Simulation summary

crystal	case	functional	remark	result
amorphous phase of In-Ga-Zn-O with 10:1:1 cation stoichiometry	mean spectrum of 8 random O atoms, sample 4, generated by quenching, no defect introduced, smeared by 1 eV, energy axis anchored to the peak position measured for ZnO	r²SCAN with half a core hole	such values missed their lab check; a learned potential made the glass	O K-edge XANES onset energy at σ = 0.25 Mb 531.09 eV; center of mass of the O K-edge XAS spectrum between 528 and 548 eV 538.45 eV; 1st peak energy in O K-XANES (of 2 peaks) 533.1 eV; O K-edge NEXAFS peak energy (2nd peak out of 2) 537.8 eV
amorphous InGaZnO4 of low density (4.75 g/cm³)	O atom (neighbours In at 2.16 Å (which has 5 O), Zn at 2.18 Å (4 O), In at 2.24 Å (5 O), In at 2.26 Å (6 O)), defect-free, quenched sample 1, rearranged to a lower form, 1 eV broadening, energy scale calibrated to ZnO's measured peak	r²SCAN with a full core hole	such values missed their lab check; a learned potential made the glass	O K-edge XANES onset energy at σ = 0.25 Mb 531.04 eV; center of mass of the O K-edge XAS spectrum between 528 and 548 eV 538.02 eV; 1st peak energy in O K-XANES (of 3 peaks) 532.4 eV; O K-edge NEXAFS peak energy (2nd peak out of 3) 537.8 eV; position of the 3rd of 3 oxygen K-edge X-ray absorption peaks 544.3 eV
amorphous phase of In-Ga-Zn-O with 1:2:1 cation stoichiometry	O atom (neighbours Ga at 1.81 Å (which has 4 O), In at 2.10 Å (5 O), In at 2.19 Å (6 O); 2.87 Å from the defect) at an O vacancy (charge +2; the missing O was bonded to 1 In, 1 Ga and 1 Zn; nearest metals Zn at 2.1 Å, Ga at 2.7 Å, In at 2.9 Å, Zn at 3.4 Å and Ga at 3.5 Å), broadened by 1 eV, energy scale aligned to the experimental peak of ZnO	r²SCAN with half a core hole	such values missed their lab check; a learned potential made the glass; includes a lasting rearrangement of the glass	O K-edge XANES onset energy at σ = 0.25 Mb 531.77 eV; center of mass of the O K-edge XAS spectrum between 528 and 548 eV 538.70 eV; 1st peak energy in O K-XANES (of 3 peaks) 534.9 eV; O K-edge NEXAFS peak energy (2nd peak out of 3) 539.2 eV; position of the 3rd of 3 oxygen K-edge X-ray absorption peaks 545.1 eV
amorphous phase of In-Ga-Zn-O with 1:3:2 cation stoichiometry	random O atom, without defects	LAK with a full core hole on r²SCAN geometries	such values missed their lab check; a learned potential made the glass	⟨E$_{onset}$⟩ of the O K edge (mean of 32 sites, σ$_{abs}$ = 0.25 Mb, broadening 1 eV, aligned to exp. ZnO peak) 532.29 eV; O K-edge XANES onset energy (minimum across 32 sites, 0.25 Mb cross-section criterion, 1 eV broadening, energy scale aligned with the measured ZnO peak) 531.23 eV; onset energy E$_{onset}$ of the O K absorption edge at 0.25 Mb (largest of 32 site values, 1 eV broadening, calibrated against the measured ZnO peak) 533.26 eV; spread (1 s.d.) of the X-ray absorption onset at the oxygen K edge among 32 sites 0.52 eV; ⟨E$_{onset}$⟩ of O K-edge XAS over the 8 sites bound to 2 Ga and 1 Zn (σ = 0.25 Mb, 1 eV smearing, energy scale set by the measured ZnO peak) 532.50 eV; O K-edge onset for O bonded to 3 Ga (σ = 0.25 Mb, 1 eV broadening, calibrated to expt. ZnO peak, avg. of 6 sites) 532.91 eV
amorphous indium-zinc oxide (1:1 In:Zn)	O atom (neighbours Zn at 1.93 Å (which has 4 O), Zn at 1.99 Å (4 O), In at 2.10 Å (6 O), In at 2.24 Å (6 O)), sample 4, generated by quenching, no defect introduced, smeared by 1 eV, energy axis anchored to the peak position measured for ZnO	r²SCAN with a full core hole	such values missed their lab check; a learned potential made the glass	O K-edge XANES onset energy at σ = 0.25 Mb 531.88 eV; center of mass of the O K-edge XAS spectrum between 528 and 548 eV 538.70 eV; 1st peak energy in O K-XANES (of 3 peaks) 533.2 eV; O K-edge NEXAFS peak energy (2nd peak out of 3) 534.6 eV; position of the 3rd of 3 oxygen K-edge X-ray absorption peaks 539.2 eV
amorphous phase of In-Ga-Zn-O with 4:2:3 cation stoichiometry	O atom (neighbours Zn at 2.05 Å (which has 4 O), In at 2.14 Å (5 O), In at 2.17 Å (6 O), In at 2.27 Å (5 O); 2.54 Å from the defect) at an O vacancy (charge 0; the missing O was bonded to 3 In and 1 Zn; nearest metals In at 1.7 Å, In at 2.1 Å, Zn at 2.4 Å, In at 2.7 Å and Zn at 3.1 Å), broadened by 1 eV, energy scale aligned to the experimental peak of ZnO	r²SCAN with a full core hole	such values missed their lab check; a learned potential made the glass; it may ionize in a larger cell	O K-edge XANES onset energy at σ = 0.25 Mb 531.33 eV; center of mass of the O K-edge XAS spectrum between 528 and 548 eV 538.30 eV; 1st peak energy in O K-XANES (of 3 peaks) 533.3 eV; O K-edge NEXAFS peak energy (2nd peak out of 3) 539.0 eV; position of the 3rd of 3 oxygen K-edge X-ray absorption peaks 541.9 eV
amorphous phase of In-Ga-Zn-O with 3:1:1 cation stoichiometry	O atom (neighbours In at 2.08 Å (which has 6 O), In at 2.17 Å (5 O), In at 2.18 Å (4 O); 2.82 Å from the defect) at an O vacancy (charge 0; the missing O was bonded to 3 In; nearest metals In at 1.9 Å, In at 1.9 Å, In at 2.0 Å, Ga at 3.5 Å and In at 3.8 Å), broadened by 1 eV, energy scale aligned to the experimental peak of ZnO	r²SCAN with half a core hole	such values missed their lab check; a learned potential made the glass	O K-edge XANES onset energy at σ = 0.25 Mb 529.86 eV; center of mass of the O K-edge XAS spectrum between 528 and 548 eV 538.19 eV; 1st peak energy in O K-XANES (of 4 peaks) 532.6 eV; O K-edge NEXAFS peak energy (2nd peak out of 4) 535.0 eV; position of the 3rd of 4 oxygen K-edge X-ray absorption peaks 538.5 eV; location of the 4th of 4 maxima in the O K-edge absorption cross-section 541.9 eV
amorphous In2O3	O atom (neighbours In at 2.04 Å (which has 5 O), In at 2.12 Å (6 O), In at 2.13 Å (5 O); 2.6 Å from the defect) at an O vacancy (charge +2; the missing O was bonded to 4 In; nearest metals In at 2.3 Å, In at 2.5 Å, In at 2.5 Å, In at 2.6 Å and In at 3.1 Å), 1 eV broadening, energy scale calibrated to ZnO's measured peak	LAK with a full core hole on r²SCAN geometries	such values missed their lab check; a learned potential made the glass	O K-edge XANES onset energy at σ = 0.25 Mb 531.16 eV; center of mass of the O K-edge XAS spectrum between 528 and 548 eV 538.31 eV; 1st peak energy in O K-XANES (of 3 peaks) 533.0 eV; O K-edge NEXAFS peak energy (2nd peak out of 3) 536.6 eV; position of the 3rd of 3 oxygen K-edge X-ray absorption peaks 545.1 eV
amorphous phase of In-Ga-Zn-O with 1:1:4 cation stoichiometry	O atom (neighbours Zn at 2.01 Å (which has 4 O), In at 2.10 Å (5 O), Zn at 2.10 Å (5 O), In at 2.17 Å (5 O)), sample 3, generated by quenching, no defect introduced, smeared by 1 eV, energy axis anchored to the peak position measured for ZnO	LAK with a full core hole on r²SCAN geometries	such values missed their lab check; a learned potential made the glass	O K-edge XANES onset energy at σ = 0.25 Mb 531.32 eV; center of mass of the O K-edge XAS spectrum between 528 and 548 eV 538.56 eV; 1st peak energy in O K-XANES (of 5 peaks) 532.8 eV; O K-edge NEXAFS peak energy (2nd peak out of 5) 535.4 eV; position of the 3rd of 5 oxygen K-edge X-ray absorption peaks 538.4 eV; location of the 4th of 5 maxima in the O K-edge absorption cross-section 540.3 eV
amorphous indium-gallium oxide (1:1 In:Ga)	O atom (neighbours Ga at 1.84 Å (which has 5 O), In at 2.10 Å (5 O), In at 2.14 Å (6 O)), sample 2, generated by quenching, no defect introduced, smeared by 1 eV, energy axis anchored to the peak position measured for ZnO	LAK with a full core hole on r²SCAN geometries	such values missed their lab check; a learned potential made the glass	O K-edge XANES onset energy at σ = 0.25 Mb 532.16 eV; center of mass of the O K-edge XAS spectrum between 528 and 548 eV 538.35 eV; 1st peak energy in O K-XANES (of 2 peaks) 534.1 eV; O K-edge NEXAFS peak energy (2nd peak out of 2) 537.8 eV
amorphous In-Ga-Zn oxide (In:Ga:Zn = 5:1:3)	O atom (of a hydroxyl; neighbours Zn at 2.01 Å (which has 4 O), In at 2.17 Å (5 O), In at 2.30 Å (6 O); H at 1.002 Å; 1.0 Å from the defect) at interstitial H (charge +1; as a hydroxyl; nearest metals Zn at 2.2 Å, Ga at 2.5 Å, In at 2.7 Å, In at 2.7 Å and In at 2.7 Å), 1 eV broadening, energy scale calibrated to ZnO's measured peak	r²SCAN with a full core hole	such values missed their lab check; a learned potential made the glass; the structure isn't a minimum in HSE06	O K-edge XANES onset energy at σ = 0.25 Mb 533.12 eV; center of mass of the O K-edge XAS spectrum between 528 and 548 eV 539.52 eV; 1st peak energy in O K-XANES (of 2 peaks) 536.0 eV; O K-edge NEXAFS peak energy (2nd peak out of 2) 539.9 eV
amorphous In-Zn oxide (In:Zn = 1:3)	O atom (neighbours Zn at 1.95 Å (which has 4 O), Zn at 2.12 Å (4 O), In at 2.13 Å (5 O), In at 2.15 Å (5 O)), defect-free, quenched sample 3, 1 eV broadening, energy scale calibrated to ZnO's measured peak	LAK with a full core hole on r²SCAN geometries	such values missed their lab check; a learned potential made the glass	O K-edge XANES onset energy at σ = 0.25 Mb 531.64 eV; center of mass of the O K-edge XAS spectrum between 528 and 548 eV 538.51 eV; 1st peak energy in O K-XANES (of 3 peaks) 533.3 eV; O K-edge NEXAFS peak energy (2nd peak out of 3) 535.0 eV; position of the 3rd of 3 oxygen K-edge X-ray absorption peaks 537.3 eV
amorphous In-Ga-Zn oxide (In:Ga:Zn = 2:1:1)	O atom (neighbours Zn at 1.96 Å (which has 4 O), Zn at 1.99 Å (4 O), In at 2.15 Å (6 O), In at 2.16 Å (6 O)), defect-free, quenched sample 4, rearranged to a lower form, 1 eV broadening, energy scale calibrated to ZnO's measured peak	LAK with a full core hole on r²SCAN geometries	such values missed their lab check; a learned potential made the glass	O K-edge XANES onset energy at σ = 0.25 Mb 531.97 eV; center of mass of the O K-edge XAS spectrum between 528 and 548 eV 538.43 eV; 1st peak energy in O K-XANES (of 4 peaks) 533.7 eV; O K-edge NEXAFS peak energy (2nd peak out of 4) 535.6 eV; position of the 3rd of 4 oxygen K-edge X-ray absorption peaks 539.8 eV; location of the 4th of 4 maxima in the O K-edge absorption cross-section 546.2 eV
amorphous phase of In-Ga-Zn-O with 2:2:1 cation stoichiometry	O atom (of a hydroxyl; neighbours Ga at 1.89 Å (which has 4 O), Zn at 2.15 Å (5 O); H at 0.967 Å; 0.97 Å from the defect) at interstitial H (charge +1; as a hydroxyl; nearest metals Ga at 2.3 Å, Zn at 2.6 Å, Ga at 2.9 Å, In at 3.1 Å and Ga at 3.2 Å), broadened by 1 eV, energy scale aligned to the experimental peak of ZnO	r²SCAN with a full core hole	such values missed their lab check; a learned potential made the glass; includes a lasting rearrangement of the glass	O K-edge XANES onset energy at σ = 0.25 Mb 533.34 eV; center of mass of the O K-edge XAS spectrum between 528 and 548 eV 539.26 eV; 1st peak energy in O K-XANES (of 2 peaks) 535.9 eV; O K-edge NEXAFS peak energy (2nd peak out of 2) 539.5 eV
Ga$_{2}$O$_{3}$ with an amorphous structure	O atom (neighbours Ga at 1.90 Å (which has 4 O), Ga at 1.91 Å (4 O), Ga at 1.96 Å (5 O); 2.48 Å from the defect) at an O vacancy (charge +2; the missing O was bonded to 3 Ga; nearest metals Ga at 2.3 Å, Ga at 2.4 Å, Ga at 2.7 Å, Ga at 3.0 Å and Ga at 3.3 Å), broadened by 1 eV, energy scale aligned to the experimental peak of ZnO	LAK with a full core hole on r²SCAN geometries	such values missed their lab check; a learned potential made the glass	O K-edge XANES onset energy at σ = 0.25 Mb 532.40 eV; center of mass of the O K-edge XAS spectrum between 528 and 548 eV 538.67 eV; 1st peak energy in O K-XANES (of 2 peaks) 533.5 eV; O K-edge NEXAFS peak energy (2nd peak out of 2) 540.3 eV
amorphous phase of In-Ga-Zn-O with 1:1:2 cation stoichiometry	O atom (neighbours Ga at 1.82 Å (which has 4 O), Zn at 1.92 Å (4 O), Zn at 1.95 Å (3 O); 3.47 Å from the defect) at an O vacancy (charge 0; the missing O was bonded to 2 In and 2 Zn; nearest metals Zn at 1.7 Å, In at 2.2 Å, In at 2.6 Å, Zn at 3.0 Å and Ga at 3.1 Å), broadened by 1 eV, energy scale aligned to the experimental peak of ZnO	r²SCAN with a full core hole	such values missed their lab check; a learned potential made the glass	O K-edge XANES onset energy at σ = 0.25 Mb 532.03 eV; center of mass of the O K-edge XAS spectrum between 528 and 548 eV 538.84 eV; 1st peak energy in O K-XANES (of 2 peaks) 535.0 eV; O K-edge NEXAFS peak energy (2nd peak out of 2) 537.6 eV
amorphous phase of In-Ga-Zn-O with 2:1:2 cation stoichiometry	O atom (neighbours Ga at 1.81 Å (which has 4 O), In at 2.01 Å (4 O), Zn at 2.02 Å (4 O); 1.88 Å from the defect) at an O vacancy (charge +2; the missing O was bonded to 2 In, 1 Ga and 1 Zn; nearest metals Ga at 2.1 Å, Zn at 2.4 Å, In at 2.4 Å, In at 2.6 Å and Ga at 3.2 Å), broadened by 1 eV, energy scale aligned to the experimental peak of ZnO	r²SCAN with half a core hole	such values missed their lab check; a learned potential made the glass	O K-edge XANES onset energy at σ = 0.25 Mb 531.60 eV; center of mass of the O K-edge XAS spectrum between 528 and 548 eV 538.89 eV; 1st peak energy in O K-XANES (of 4 peaks) 535.2 eV; O K-edge NEXAFS peak energy (2nd peak out of 4) 537.2 eV; position of the 3rd of 4 oxygen K-edge X-ray absorption peaks 539.1 eV; location of the 4th of 4 maxima in the O K-edge absorption cross-section 544.5 eV
amorphous indium-gallium oxide (3:1 In:Ga)	random O atom, without defects	r²SCAN with half a core hole	such values missed their lab check; a learned potential made the glass	⟨E$_{onset}$⟩ of O K-edge XAS over the 5 sites bound to 3 In and 1 Ga (σ = 0.25 Mb, 1 eV smearing, energy scale set by the measured ZnO peak) 532.02 eV; O K-edge onset for O bonded to 4 In (σ = 0.25 Mb, 1 eV broadening, calibrated to expt. ZnO peak, avg. of 6 sites) 531.64 eV; ⟨E$_{onset}$⟩ of O K-edge XAS over the 6 sites bound to 1 In and 2 Ga (σ = 0.25 Mb, 1 eV smearing, energy scale set by the measured ZnO peak) 532.29 eV; center of gravity of the O K-edge absorption from 528 to 548 eV (mean of 32 sites, 1 eV broadening, energy scale calibrated to the measured ZnO peak) 538.56 eV; lowest of 32 site-resolved oxygen K-edge absorption centroids (taken from 528 to 548 eV, spectra broadened by 1 eV and calibrated to the experimental ZnO peak) 538.01 eV; normalized first moment of the O K-edge XAS over 528–548 eV (1 eV broadening, energy axis aligned to the experimental ZnO peak, highest of 32 sites) 539.19 eV
amorphous phase of In-Ga-Zn-O with 3:1:2 cation stoichiometry	O atom (neighbours Zn at 1.97 Å (which has 3 O), Zn at 2.00 Å (4 O), Zn at 2.09 Å (4 O), In at 2.10 Å (5 O); 2.43 Å from the defect) at an O vacancy (charge 0; the missing O was bonded to 2 In and 2 Zn; nearest metals Zn at 1.7 Å, In at 2.0 Å, Zn at 2.3 Å, In at 2.5 Å and In at 3.2 Å), broadened by 1 eV, energy scale aligned to the experimental peak of ZnO	LAK with a full core hole on r²SCAN geometries	such values missed their lab check; a learned potential made the glass; it may ionize in a larger cell	O K-edge XANES onset energy at σ = 0.25 Mb 531.33 eV; center of mass of the O K-edge XAS spectrum between 528 and 548 eV 538.52 eV; 1st peak energy in O K-XANES (of 3 peaks) 533.8 eV; O K-edge NEXAFS peak energy (2nd peak out of 3) 541.6 eV; position of the 3rd of 3 oxygen K-edge X-ray absorption peaks 544.6 eV